Computed values

Q: What does transition-state theory on r2SCAN+rVV10 give for H2 adsorbed on a full inhibitor layer of diethyl sulfide (bound by Et2S → C2H5S* + C2H5*; 2.5 per nm²) on bare Ru(0001) (1.57 nm² cell) (remark: this method missed its lab check on layers' densities and losses; a bond of the adsorbed molecule is much longer than in the gas; the reference surface relaxed to a lower form)?
A: The Arrhenius activation energy of molecular desorption at 250 °C is 0.52 eV, the log10 of the attempt frequency for molecular desorption in s⁻¹ at 250 °C is 14.5, the log10(k_des/s⁻¹) for molecular desorption at 150 °C is 8.3, the log10(k_des/s⁻¹) for molecular desorption at 250 °C is 9.5, the log10(k_des/s⁻¹) for molecular desorption at 350 °C is 10.3 and the log10(k_des/s⁻¹) for molecular desorption at 450 °C is 10.9.

Task: estimate the transition-state theory on r2SCAN+rVV10 result for bis(cyclopentadienyl)dimethylhafnium adsorbed on a full inhibitor layer of aniline (bound by aniline → C6H6N* + ½ H2; 2.7 per nm²) on bare W(110) surface (supercell area of 1.48 nm²) (remark: not checked against measurements; its electronic state is in doubt; with estimated vibrations).
Answer: Arrhenius activation energy of molecular desorption at 250 °C 0.74 eV, log10 of the attempt frequency for molecular desorption in s⁻¹ at 250 °C 17.8, log10(k_des/s⁻¹) for molecular desorption at 150 °C 9.0, log10(k_des/s⁻¹) for molecular desorption at 250 °C 10.7 and log10(k_des/s⁻¹) for molecular desorption at 350 °C 11.8

Q: What does transition-state theory on optB88-vdW//r2SCAN+rVV10 give for bis(1-dimethylamino-2-propoxo)nickel adsorbed on a full inhibitor layer of (dimethylamino)trimethylsilane (bound by SiMe3(NMe2) + H* → SiC3H9* + C2H7N; 2.8 per nm²), less one molecule per cell, on OH-terminated amorphous SiO₂ (4.1 OH nm⁻²) (supercell area of 1.45 nm²) (remark: not checked against measurements; one patch of a glass that a learned potential made; the slab has a lower form; with estimated vibrations)?
A: The Arrhenius activation energy of molecular desorption at 250 °C is 1.10 eV, the log10(k_des/s⁻¹) for molecular desorption at 150 °C is 5.8, the log10(k_des/s⁻¹) for molecular desorption at 250 °C is 8.4 and the log10(k_des/s⁻¹) for molecular desorption at 350 °C is 10.1.

Task: estimate the transition-state theory on r2SCAN+rVV10 result for (cyclopentadienyl)tris(dimethylamido)hafnium adsorbed on a full inhibitor layer of 1-hexyne (bound by BuCCH + OH* → C6H9* + H2O; 5.0 per nm²) on OH-terminated amorphous HfO₂ (6.7 OH nm⁻²) (supercell area of 1.19 nm²) (remark: not checked against measurements; one patch of a glass that a learned potential made; with estimated vibrations).
Answer: Arrhenius activation energy of molecular desorption at 250 °C 0.70 eV, log10 of the attempt frequency for molecular desorption in s⁻¹ at 250 °C 19.1, log10(k_des/s⁻¹) for molecular desorption at 150 °C 10.7 and log10(k_des/s⁻¹) for molecular desorption at 250 °C 12.3

Q: What does transition-state theory on optB88-vdW//r2SCAN+rVV10 give for (1-ethyl-1,4-cyclohexadiene)(ethylbenzene)ruthenium adsorbed on a full inhibitor layer of acetic acid (bound by AcOH → C2H3O2* + ½ H2; 6.7 per nm²), less one molecule per cell, on bare Cu(111) surface (supercell area of 1.48 nm²) (remark: not checked against measurements; with estimated vibrations)?
A: The Arrhenius activation energy of molecular desorption at 250 °C is 0.76 eV, the log10(k_des/s⁻¹) for molecular desorption at 150 °C is 10.0, the log10(k_des/s⁻¹) for molecular desorption at 250 °C is 11.8 and the log10(k_des/s⁻¹) for molecular desorption at 350 °C is 12.9.

Q: What does transition-state theory on optB88-vdW//r2SCAN+rVV10 give for HfCl4 adsorbed on a full inhibitor layer of pyridine (bound by pyridine → pyridine*; 1.9 per nm²) on disordered RuO₂ layer on Ru(0001), with 3.8 OH per nm² (a model of ruthenium's native oxide) (supercell area of 1.57 nm²) (remark: not checked against measurements; its electronic state is in doubt; one patch of a glass that a learned potential made; the reference layer relaxed to a lower form; with estimated vibrations)?
A: The Arrhenius activation energy of molecular desorption at 250 °C is 2.69 eV, the log10(k_des/s⁻¹) for molecular desorption at 150 °C is -13.3, the log10(k_des/s⁻¹) for molecular desorption at 250 °C is -7.2 and the log10(k_des/s⁻¹) for molecular desorption at 350 °C is -3.0.

Q: What does transition-state theory on rev-vdW-DF2//r2SCAN+rVV10 give for MoO2Cl2 adsorbed on a full inhibitor layer of pyridine (bound by pyridine → C5H4N* + ½ H2; 4.6 per nm²) on bare Mo(110) surface (supercell area of 1.54 nm²) (remark: not checked against measurements; it binds more strongly between the inhibitors; the adsorbed precursor is ionized, so this holds only at about one per cell; with estimated vibrations)?
A: The Arrhenius activation energy of molecular desorption at 400 °C is 0.89 eV, the log10(k_des/s⁻¹) for molecular desorption at 250 °C is 7.8, the log10(k_des/s⁻¹) for molecular desorption at 400 °C is 9.8 and the log10(k_des/s⁻¹) for molecular desorption at 550 °C is 11.0.

Q: What does transition-state theory on r2SCAN+rVV10 give for MoCl5 adsorbed on a full inhibitor layer of (dimethylamino)trimethylsilane (bound by SiMe3(NMe2) + H* → SiC3H9* + C2H7N; 3.4 per nm²), less one molecule per cell, on (2×1)-reconstructed Si(100) with each dimer capped by one OH and one H (OH groups all on the same side of the row) (supercell area of 1.18 nm²) (remark: not checked against measurements; an electron may have moved between the precursor and the surface; with estimated vibrations)?
A: The Arrhenius activation energy of molecular desorption at 400 °C is 1.01 eV, the log10 of the attempt frequency for molecular desorption in s⁻¹ at 400 °C is 16.4, the log10(k_des/s⁻¹) for molecular desorption at 250 °C is 6.6, the log10(k_des/s⁻¹) for molecular desorption at 400 °C is 8.8 and the log10(k_des/s⁻¹) for molecular desorption at 550 °C is 10.1.